We ran r2SCAN molecular dynamics on the recoil ejection of C from the surface of bare 4H-SiC(11-20) (single trajectory, C bonded to 4 Si atoms of the slab and 1.56 Å lower than the highest atom, given 17.77 eV of kinetic energy along the outward normal, 1.07 nm² supercell, T = 0 K) and found that its C height change z(3.26 fs) − z(0) is 0.54 angstrom, its C height change z(6.99 fs) − z(0) is 1.05 angstrom, its C height change z(11.15 fs) − z(0) is 1.52 angstrom, its C height change z(16.76 fs) − z(0) is 2.02 angstrom, its C height change z(23.16 fs) − z(0) is 2.52 angstrom and its C height change z(29.9 fs) − z(0) is 3.02 angstrom.